Au2Rh3IrLa4 in Cm, No. 8 (uniaxial strain ε = +1.5% along [100]) was studied in r²SCAN, where its volume equals 23.3 Å³ per atom.